r2SCAN ΔSCF on r2SCAN+rVV10 geometries gives a C atom (bonded to 3 C, and to Hf of the surface) of intact adsorbed Ru(EtCp)2 on clean (001)-oriented monoclinic HfO₂ surface (0.95 nm⁻² coverage) (remark: its lab check passed, but had no case like this; the surface is metastable, as it has a lower form; partly dissociated, with a bond stretched by over 18%; a bond of the surface opens; less sure, as electrons probably drifted into a level that the hole pulls down) a core-level C 1s binding energy (from the vacuum level of the adsorbate-free surface, calibrated to one measured line) of 289.85 eV.

PBEsol ΔSCF on r2SCAN+rVV10 geometries gives a C atom (in a molecule with no bond to the surface; bonded to 3 H and Hf; one of 2 alike) of intact adsorbed HfCp2Me2 on SiO₂(101) (α-cristobalite, single SiOH: 4.9 nm⁻²) (0.61 nm⁻² coverage) (remark: its lab check passed, but had no case like this) a core-level C 1s binding energy (from the vacuum level of the adsorbate-free surface, calibrated to one measured line) of 288.28 eV.